{"compound": "scandium gallium aluminum nitride (ScGaAlN3)", "space_group": "Imm2", "system": "[010] axis strained uniaxially by +0.75%", "method": "PBEsol", "V/N [Å3/atom]": 9.8}
{"compound": "MgCd2ZnO4", "space_group": "Amm2", "method": "r2SCAN+D4", "remark": "doubtful: it includes the strain energy of another functional's geometry", "enthalpy of formation [eV atom⁻¹]": -1.74}
{"compound": "lanthanum iridium gallium nitride (LaIrGaN)", "space_group": "P4/nmm", "system": "lattice parameters set to LaPtGaN values", "method": "LDA", "D(E) averaged from about 0.2 eV below to about 0.2 eV above EF [states/eV per atom]": 0.393}
{"compound": "Ti-Cr compound Ti2Cr", "space_group": "Cmcm", "method": "r2SCAN", "remark": "without LO-TO splitting", "highest phonon wavenumber at q = 0 (without LO–TO splitting) [cm^-1]": 282}
{"compound": "Ta2WSiC4", "space_group": "P3m1", "system": "+1.6% biaxial strain in the (0001) plane", "method": "MACE-MPA-0 (machine-learned potential)", "lowest zone-center optical phonon frequency (negative if imaginary) [cm^-1]": 53.46}
{"compound": "InB3N4", "space_group": "P-43m", "method": "LDA", "enthalpy of formation [eV atom⁻¹]": -0.52}
{"compound": "aluminum scandium indium nitride (AlScInN3)", "space_group": "P2/m", "method": "HSE06", "volumetric mass density [g/cm³]": 5.886, "nearest-neighbor distance averaged over all atoms [Å]": 2.161, "length of lattice vector a [Å]": 5.411, "cell length b [Å]": 3.121, "c [Å]": 7.644, "lattice angle β of the conventional cell [degrees]": 90.02}
{"compound": "strontium yttrium silver selenide (SrYAgSe3)", "space_group": "Cmcm", "method": "PET-MAD-S 1.6 (machine-learned potential)", "enthalpy of formation [eV atom⁻¹]": -1.75}